DFT results

DFT (r2SCAN) predicts that monoclinic Ba8Au2P [C2/m] has a minimum nearest-neighbour distance of 3.124 Å.
DFT (r2SCAN) predicts that a (11-20)-oriented surface of hexagonal SrPtGa [P-6m2] (thickness t = 4.3 Å) (remark: doubtful) has a density of states within about 0.2 eV of the Fermi energy of 0.470 states/eV per atom.
optB88-vdW gives the point defect S_As in rhombohedral Li4SrAs2 [R-3m] (1 out of 14) (remark: doubtful) a total magnetization of the cell of 0.249 μB and a largest local magnetic moment (spin contribution) of 0.005 μB.
HSE06+D3 predicts that an atomically thin sheet of trigonal HfW2O8 [P-3m1] (layer number N = 1) has a ⟨d_NN⟩ of 1.788 Å, a thickness t measured between outermost atomic centres of 6.954 Å and a unit-cell parameter a of 5.864 Å.